First-principles data

At the DFT-r2SCAN level, an O atom (bonded to 1 In, 1 Ga and 1 Zn at 1.83 to 2.10 Å) (the lower in coupling of 2 such) in non-crystalline InGaZnO₄ formed by cooling at 3 kelvin per picosecond (quenched, defect-free, sample ID 1) (remark: such values missed their lab check; a learned potential made the glass) shows a ¹⁷O quadrupolar coupling constant C_Q of 4.70 MHz and a η (EFG) of 0.80.